According to r2SCAN, the recoil ejection of Al from the surface of initially clean Al(111) surface with O at a coverage of 14.5 × 10¹⁴ cm⁻² (θ = 0° kick along the outward normal to Al, anchored by 9 Al-Al and 3 Al-O bonds, 0.72 Å below the highest atom, 0.83 nm² cell, 0 K) has a mean length of its Al–Al bonds with the surface prior to the kick of 2.84 Å, a mean length of its Al-O bonds to the surface before the kick of 1.78 Å, a QTAIM charge of the kicked Al atom prior to the kick of 2.00 e, a mean Bader charge on the bonded Al neighbors before the kick of 1.23 e and a mean Bader charge on the bonded O neighbors before the kick of -1.70 e.